Compound & Symmetry & System & Theory & Result \\
\hline
SSc$_{2}$Se$_{3}$Y$_{2}$ & Pm & -1% biaxial strain in the (001) plane & r2SCAN & wavenumber of the lowest-lying optical phonon at the Brillouin zone centre (negative if imaginary) 100.9 cm⁻¹ \\
ScAsO3 & R3m & - & PBEsol & wavenumber of the lowest-lying optical phonon at the Brillouin zone centre (negative if imaginary) 163.5 cm⁻¹; mean clamped-ion dielectric constant 4.084; mean κ$_{lat}$ (T = 300 K) 9.108 W m-1 K-1; in-plane (⊥ c) lattice thermal conductivity at 300 K 10.30 W m-1 K-1; phonon thermal conductivity along the c-axis at 300 K 6.729 W m-1 K-1; Tr(κ$_{L}$)/3 at 300 K with zero isotopic mass variance 9.110 W m-1 K-1 \\
Br$_{2}$Cl$_{4}$CsInZn & C2 & - & PBEsol & wavenumber of the lowest-lying optical phonon at the Brillouin zone centre (negative if imaginary) 35.23 cm⁻¹; mean clamped-ion dielectric constant 3.047; static refractive index n(0) averaged over directions 1.746 \\
CdHfN2 & R-3m & - & GAM & wavenumber of the lowest-lying optical phonon at the Brillouin zone centre (negative if imaginary) 46.87 cm⁻¹; mean clamped-ion dielectric constant 9.984; static refractive index n(0) averaged over directions 3.160; extraordinary minus ordinary refractive index -0.132 \\
AgCl$_{4}$Cs$_{5}$ & I4/mmm & -0.8% uniaxial strain along [001] & PET-MAD-S 1.6 (machine-learned potential) & wavenumber of the lowest-lying optical phonon at the Brillouin zone centre (negative if imaginary) 16.25 cm⁻¹ \\
In$_{4}$N$_{5}$Y & I-4m2 & - & PBEsol & wavenumber of the lowest-lying optical phonon at the Brillouin zone centre (negative if imaginary) 68.36 cm⁻¹ \\
GaRuY & P-62m & - & PBEsol & wavenumber of the lowest-lying optical phonon at the Brillouin zone centre (negative if imaginary) 64.06 cm⁻¹ \\
BaCuSn$_{2}$ & R-3m & - & GAM & wavenumber of the lowest-lying optical phonon at the Brillouin zone centre (negative if imaginary) 53.24 cm⁻¹ \\
Zn7P & Fm-3m & - & PBEsol & wavenumber of the lowest-lying optical phonon at the Brillouin zone centre (negative if imaginary) 21.49 cm⁻¹ \\
NbRh2Al3 & P4/mmm & - & HSE06 & wavenumber of the lowest-lying optical phonon at the Brillouin zone centre (negative if imaginary) 116.8 cm⁻¹ \\
Ag$_{2}$O$_{4}$SiZn & Pc & +1% uniaxial strain along [001], other dimensions held & HSE06 & wavenumber of the lowest-lying optical phonon at the Brillouin zone centre (negative if imaginary) 45.69 cm⁻¹ \\
Cs$_{2}$Se$_{3}$Ti & Cmcm & - & PBEsol & wavenumber of the lowest-lying optical phonon at the Brillouin zone centre (negative if imaginary) 32.22 cm⁻¹ \\